Simulation summary

- scission of surface-bound CH3CH(CH3)NC(CH3)(O)NCH(CH3)CH3 into surface-bound CH3CH(CH3)NC(CH3)O and CH3CH(CH3)N on Cu(111): harmonic transition-state theory on optB88-vdW//rev-vdW-DF2 (remark: the same calculation in rev-vdW-DF2 missed its lab check on barriers) log10 of the forward rate constant in s⁻¹ (200 °C) 10.7, log10 of the forward rate constant in s⁻¹ (300 °C) 11.1, log10 of the forward rate constant in s⁻¹ (400 °C) 11.4, log10 of the backward rate constant in s⁻¹ (300 °C, per site at unit coverages) -7.3
- a free-standing (101) film of 8 cation layers cut from polar orthorhombic (Pca21) ZrO2, polar axis c, at -1.5% biaxial strain, bare, faces named by its polarization as cut: r2SCAN+rVV10 (remark: not checked against measurements; the film left that phase as it relaxed, and what it became depends on the search) effective coordination number in cation layer 7 (counted from the polarization's positive face) 6.1, effective coordination number in cation layer 8 (counted from the polarization's positive face) 5.2